DFT results

r2SCAN meta-GGA run on a-InZnO (In:Zn = 1:5), Zn atom (bonded to 4 O; 3.00 Å from the defect) at interstitial H (charge -1; as H on metal; nearest metals Zn at 1.6 Å, Zn at 1.9 Å, Zn at 2.1 Å, Zn at 3.0 Å and Zn at 3.1 Å) (remark: such values missed their lab check; a learned potential made the glass; usually not the lowest form at this charge; the sign means little, as η is near 1) finished: nuclear quadrupole coupling constant C_Q of ⁶⁷Zn = -11.3 MHz, electric field gradient asymmetry parameter = 0.96
LAK on r2SCAN geometries run on a-GaZnO (Ga:Zn = 1:5), Zn atom (bonded to 4 O at 1.88 to 2.10 Å) (the lower in coupling of 2 such), non-defective cell, melt-quench realization 5 (remark: such values missed their lab check; a learned potential made the glass) finished: nuclear quadrupole coupling constant C_Q of ⁶⁷Zn = -33.1 MHz